{"compound": "CdPtF₆", "space_group": "P3̄1c, #163", "method": "HSE", "theoretical band gap [eV]": 4.43}
{"compound": "CsSrMn2Cl8", "space_group": "P-3", "method": "r²SCAN+U+rVV10", "theoretical band gap [eV]": 0.00}